Computed values

When a substitutional B impurity at the Ge site in zinc-blende SiGe (chemically ordered alloy, defect charge -1, point group Td) is calculated with DFT (r2SCAN), the average B–Si bond length (4 bonds of the defect B, 64-site supercell, single k-point) is 2.101 Å and the net integrated spin magnetization is 0 μ_B.